DFT results

## amorphous indium gallium zinc oxide with an atomic ratio of In:Ga:Zn = 2:1:3, O atom (bonded to 4 In; 3.85 Å from the defect) at an O vacancy holding one H (charge +1; as H on metal; the missing O was bonded to 3 In and 1 Zn; nearest metals In at 2.0 Å, Zn at 2.3 Å, In at 2.4 Å, In at 2.5 Å and Zn at 2.8 Å)
HSE06 on r2SCAN geometries results
remark: such values missed their lab check; a learned potential made the glass
electric quadrupole coupling constant C_Q of the O-17 nucleus: -2.62 MHz